Calculated properties

According to LDA on r²SCAN+rVV10 geometries, La substituting for Hf paired with an O vacancy at the 180° domain wall on (100) in polar orthorhombic (Pca2₁) HfO2 (same tetragonal distortion in both domains, no polar-layer offset, q = +1, complex at nonpolar parent coordinates (0, 0, 0) and (0.25, -0.25, -0.25), 3-coordinate O site, 51 Å² of DW per complex, DW motion without O leaving its cation tetrahedron) (remark: not checked against measurements; the wall slides freely from some places; the fixed cell favours places midway through a step; depends on the cell's width; uncorrected for its images' field, which can attract the wall) has an overall DW propagation barrier across the defect site (easier direction) of 0.539 eV and an overall activation energy for the domain wall to cross the defect, harder direction of 1.404 eV.

According to rev-vdW-DF2//r²SCAN+rVV10, the reaction La* + 3 F* + THF(g) → La vacancy + LaF3(THF)(g) at a top La atom (originally bonded to 9 F) on LaF3 (0001) surface (1.33 nm² surface cell) (remark: not checked against measurements) has a ΔE_rxn per atom removed (overall reaction) of 4.35 eV.

At the HISS level, V_O with NH added, near the amorphous HfO2/amorphous InGa3Zn2O8 interface (distance from interface 1 into the amorphous HfO2: 0.2 Å) (remark: one site in one model; a metastable level in HSE06; the glass itself may hold the carrier; the passivant doesn't stay bonded at the defect; includes a wider rearrangement of the stack; the same calculation in HSE06 missed its lab check) shows an E(+3/+2) − EV, with EV of amorphous InGa3Zn2O8 of 3.71 eV and an E(+2/+1) − EV, with EV of amorphous InGa3Zn2O8 of 3.70 eV.

At the HSE06-D3//r²SCAN+rVV10 level, the BCl3/amorphous InGaZnO4 adsorption system with a bare substrate (coverage 0.86 per nm², reacted: split into BCl2 (on O and Zn) and Cl (on Ga), 1 B-Cl bond opened) (remark: not checked against measurements; one small patch, and a learned potential made the glass; other products may be lower) shows a ΔE_ads, reactive, from the gas phase (exothermic < 0) of -3.36 eV.

According to r²SCAN+rVV10, the reaction Si-CH3 + H2S → Si-SH + CH4 of one molecule with one Si-CH3 bond in low-k organosilicate glass (SiCOH) with a 2:3 CH3:Si ratio (Si27C18O45H54 supercell) (at one 1.84 Å bond picked for a low product, with the attacked Si bonded to 3 O and 1 C, and the leaving C to 3 H and 1 Si at angles of 110°, 111° and 111° to the bond, in the product) (remark: the glass is a bond-switching model) has a Si–S_mol distance at the attacked Si of 2.12 angstrom.

At the r²SCAN+rVV10 level, a vacuum-separated Hf0.5Zr0.5O2 (111) slab containing 5 cation planes and constructed from the non-centrosymmetric orthorhombic structure (space group Pca2_1) (c as the polar axis, Hf layers alternating with Zr layers, 45 Å² surface cell with 3 H2O added to each side and 1 H⁺ removed from the positive side and placed on the negative side) (remark: not checked against measurements; rough) shows a triplet energy relative to the singlet of 4.8 eV.

According to r²SCAN with spin–orbit coupling, Sr5Sn3 (space group I4/mcm, tetragonal) (after r2SCAN structural relaxation) (remark: the structure isn't fully relaxed; its Fermi surface is small, so slight doping could change this greatly) has a ⟨vF⟩ of 2.18 ×10⁵ m/s.

According to r²SCAN+rVV10, a rearranged form of bare monoclinic HfO2(001), after replacing 5.7 O per nm² by S (1.05 nm² cell) (remark: a rebuilt layer, which a real surface needn't reach; from a provisional projection) has a bond-averaged S-Hf ICOHP for added S atoms with Hf coordination number 2 of -5.15 eV and an ICOBI-derived mean bond order of S–Hf bonds formed by added S having 2 Hf in the first coordination shell of 0.96.